Na$_4$AgAu$_3$Te$_2$Se$_2$ [Fmm2, No. 42] / DFT-HSE06 (remark: doubtful: it includes the strain energy of another functional's geometry) / ΔE$_{mix}$ vs. P4mm Na$_2$Ag$_2$TeSe and P4mm Na$_2$Au$_2$TeSe: -3.274 meV per atom